DFT results

At the ωB97M-V//ωB97X-D3(BJ) level, dissociative electron ionisation of an isolated AlF₂(NH₂) molecule into AlF₂⁺, neutral NH₂ and 2 outgoing electrons (remark: not checked against measurements) shows a thermochemical threshold energy at 0 K of 13.24 eV.
At the CCSD(T)//ωB97X-D3(BJ) level, the gas-phase dissociative ionization e⁻ + AlMe3(NHMe2) → AlMe3⁺ + HNMe2 + 2 e⁻ (remark: not checked against measurements) shows a thermochemical threshold energy at 0 K of 10.21 eV.
According to PBE0-D3(BJ)//ωB97X-D3(BJ), dissociative ionization of gaseous TaCl₂Br into TaCl₂ + Br⁺ + 2 e⁻ by electron impact (remark: not checked against measurements; a ground state's spin is unsure) has a thermochemical threshold energy at 0 K of 15.81 eV.
At the r2SCAN-D4//ωB97X-D3(BJ) level, the gas-phase dissociative electron attachment e⁻ + BClI2 → BI2⁻ + Cl (remark: not checked against measurements) shows a thermochemical threshold energy at 0 K of 3.13 eV.
According to B2GP-PLYP-D3(BJ)//ωB97X-D3(BJ), the gas-phase dissociative ionization e⁻ + RuMeCl3 → RuMeCl2 + Cl⁺ + 2 e⁻ (remark: not checked against measurements; a ground state's spin is unsure) has a thermochemical threshold energy at 0 K of 15.60 eV.
At the PBE0-D3(BJ)//ωB97X-D3(BJ) level, gas-phase dissociative attachment (e + Si(CF₃)F₂ → CF₃ + SiF₂⁻) (remark: not checked against measurements) shows a thermochemical threshold energy at 0 K of 1.02 eV.
At the ωB97M-V//ωB97X-D3(BJ) level, the gas-phase DEA reaction TeHBr + e⁻ → TeBr⁻ + H (remark: not checked against measurements) shows a thermochemical threshold energy at 0 K of 0.20 eV.
At the PBE0-D3(BJ)//ωB97X-D3(BJ) level, the gas-phase dissociative ionization e⁻ + H2CN → CH2⁺ + N + 2 e⁻ (parent molecule: methaniminyl radical) (remark: not checked against measurements) shows a thermochemical threshold energy at 0 K of 16.91 eV.
At the B2GP-PLYP-D3(BJ)//ωB97X-D3(BJ) level, the gas-phase ion-pair formation e⁻ + SiHBrI → SiHI⁺ + Br⁻ + e⁻ (remark: not checked against measurements) shows a thermochemical threshold energy at 0 K of 8.08 eV.
At the B2GP-PLYP-D3(BJ)//ωB97X-D3(BJ) level, dissociative ionization of gaseous OCH₂CF₃ into CF₃CHO + H⁺ + 2 e⁻ by electron impact (parent molecule: 2,2,2-trifluoroethoxyl radical) (remark: not checked against measurements) shows a thermochemical threshold energy at 0 K of 14.53 eV.
At the ωB97M-V//ωB97X-D3(BJ) level, F-atom loss on electron ionization of gaseous MoF₂Cl₃ (products: MoFCl₃⁺ + F + 2 e⁻) (remark: not checked against measurements) shows a thermochemical threshold energy at 0 K of 12.52 eV.
According to ωB97M-V//ωB97X-D3(BJ), H-atom loss on electron ionization of gaseous AlH₂(SiH₃) (products: AlH(SiH₃)⁺ + H + 2 e⁻) (remark: not checked against measurements) has a thermochemical threshold energy at 0 K of 10.02 eV.
At the ωB97M-V//ωB97X-D3(BJ) level, the reaction GeH₂(thf)(g) + e⁻ → GeH₂⁻(g) + THF(g) (thf: tetrahydrofuran) (remark: not checked against measurements) shows a thermochemical threshold energy at 0 K of -0.26 eV.
According to r2SCAN-D4//ωB97X-D3(BJ), dissociative ionization of gaseous AsI₂ into AsI + I⁺ + 2 e⁻ by electron impact (remark: not checked against measurements) has a thermochemical threshold energy at 0 K of 12.43 eV.
At the PBE0-D3(BJ)//ωB97X-D3(BJ) level, electron-impact ion-pair formation from gas-phase ReF₂ giving ReF⁺ and F⁻ (remark: not checked against measurements) shows a thermochemical threshold energy at 0 K of 10.29 eV.
According to r2SCAN-D4//ωB97X-D3(BJ), electron-impact ion-pair formation from gas-phase MnOBr giving MnO⁺ and Br⁻ (remark: not checked against measurements) has a thermochemical threshold energy at 0 K of 8.58 eV.